Computed values

the reaction AlH3(N(CH3)3)* → AlH2(N(CH3)3)* + H* on Al-terminated γ-TiAl(110) precovered with 17.5 Al per nm², 1.37 nm² cell
functional: optB88-vdW//rev-vdW-DF2
remark: the same calculation in rev-vdW-DF2 missed its lab check on clean surfaces' barriers
barrier height from the adsorbed reactant to the transition state: 0.39 eV
E_TS relative to the gas-phase reactant: -0.91 eV
transition-state energy relative to that on the clean surface, both referenced to the gas phase: 0.64 eV